DFT results

r²SCAN run on BAs in F-43m, under a constant hydrostatic pressure of 4 GPa, in tension along [100], other stresses relaxed, stress and strain counted from the hydrostatic state finished: separation of the boron–arsenic neighbours most extended by the load at 0% applied tensile strain = 2.054 Å, separation of the boron–arsenic neighbours most extended by the load at 1% applied tensile strain = 2.058 Å, separation of the boron–arsenic neighbours most extended by the load at 2.5% applied tensile strain = 2.065 Å, separation of the boron–arsenic neighbours most extended by the load at 5% applied tensile strain = 2.077 Å, separation of the boron–arsenic neighbours most extended by the load at 7.5% applied tensile strain = 2.091 Å, separation of the boron–arsenic neighbours most extended by the load at 10% applied tensile strain = 2.106 Å